{"formula": "ordered CuGa₀.₅Al₀.₅Se₂", "sg": "P222₁", "xc": "DFT-r2SCAN", "G [GPa]": 32, "elastic modulus (E) [GPa]": 83}
{"formula": "Gd2NiRh", "sg": "Pmc21", "xc": "DFT-r2SCAN", "V/N [Å3/atom]": 21.0}
{"formula": "CsRhP", "sg": "P4/nmm", "xc": "vdW-DF3-opt2, for its lowest face", "surface formation energy per unit area [J/m²]": 0.13, "WF [eV]": 2.33}
{"formula": "Y₂Zn₃", "sg": "Immm", "case": "(114) surface plane", "xc": "DFT-r2SCAN", "electron work function [eV]": 3.37}
{"formula": "RhNb₈Mo₃O₃₂", "sg": "P1", "xc": "DFT-r2SCAN", "G [GPa]": 54, "elastic modulus (E) [GPa]": 143}
{"formula": "MnSn₂I₆", "sg": "C2/m", "xc": "r2SCAN+U+rVV10", "remark": "the magnetic order is undecided", "magnetic moment per atom [μB/atom]": 0.00}
{"formula": "LaAu₇Al₅", "sg": "Imm2", "xc": "DFT-r2SCAN", "G [GPa]": 34, "elastic modulus (E) [GPa]": 94}
{"formula": "BiO2", "sg": "C2/c", "xc": "DFT-r2SCAN", "self-trapping energy of the hole polaron [eV]": 0.17, "ε_STH − ε_VBM [eV]": 0.73}
{"formula": "AgP3Se6", "sg": "C2", "xc": "DFT-HSE06", "computed direct gap Eg^dir [eV]": 1.85}
{"formula": "CaHg₇Zn₂₄S₃₂", "sg": "Cm", "xc": "r2SCANh", "magnetic moment per atom [μB/atom]": 0.00}
{"formula": "Ca₃HfSi₂O₉", "sg": "P2₁/c", "case": "(101) surface plane", "xc": "DFT-r2SCAN", "surface formation energy [J/m²]": 1.18}
{"formula": "Zn₈In₇BP₈S₈", "sg": "R3m", "case": "NM calculation", "xc": "B3LYP", "density [g/cm^3]": 4.18}
{"formula": "MgZr₄O₄N", "sg": "I4/m", "case": "NM calculation", "xc": "DFT-r2SCAN", "formation energy from the elements [eV atom⁻¹]": -2.43}
{"formula": "Co₄GeB", "sg": "Pnma", "xc": "DFT-r2SCAN", "formation energy from the elements [eV atom⁻¹]": -0.05}
{"formula": "ThHg3", "sg": "P63/mmc", "case": "(30-31) surface", "xc": "DFT-r2SCAN", "electron work function [eV]": 3.81}
{"formula": "Mg₄Mo₂O₉", "sg": "C2/c", "xc": "DFT-r2SCAN", "frequency of the lowest-lying optic mode at the zone centre [cm⁻¹]": 76}
{"formula": "BaHgSe₂", "sg": "Pmc2₁", "xc": "DFT-r2SCAN", "density [g/cm^3]": 6.47, "energy relative to the most stable decomposition products [meV/atom]": -24, "cohesion energy [eV atom⁻¹]": 3.25}
{"formula": "Lu₂ScNiC₄", "sg": "Immm", "case": "(112) surface plane, slab: large", "xc": "RPBE", "ΔE_O (RPBE) [eV]": -2.007}
{"formula": "CsSnTeSe2", "sg": "P-1", "case": "(100) surface", "xc": "r2SCAN+rVV10", "surface formation energy [J/m²]": 0.25}
{"formula": "chalcopyrite cadmium germanium diarsenide", "sg": "I-42d", "case": "Hᵢ defect", "xc": "the study of a defect (r2SCAN, against HSE06's band edges)", "defect formation enthalpy at mid-gap EF under the growth conditions most favourable to the defect [eV]": 1.30}
{"formula": "Sc₃SiC", "sg": "P4/mbm", "xc": "DFT-r2SCAN", "density [g/cm^3]": 3.37, "energy relative to the most stable decomposition products [meV/atom]": -44, "cohesion energy [eV atom⁻¹]": 5.65, "electronic density of states at the Fermi level N(EF) [per eV per atom]": 0.50}
{"formula": "Rh₈Zn₅B₄", "sg": "Cmmm", "case": "(010) surface plane", "xc": "DFT-r2SCAN", "H adsorption energy (r2SCAN) [eV]": -0.88, "r2SCAN-calculated adsorption energy E_ads for CO [eV]": -2.361, "r2SCAN adsorption energy of H relative to that of CO [eV]": 1.48}
{"formula": "N₆SO₂", "sg": "C2/c", "case": "(110) surface plane", "xc": "r2SCAN+rVV10", "remark": "perhaps lowered by a distortion", "surface formation energy [J/m²]": 0.14}
{"formula": "Tc3Fe2Si3", "sg": "P63/mcm", "case": "(21-30) surface", "xc": "DFT-r2SCAN", "electron work function [eV]": 4.84}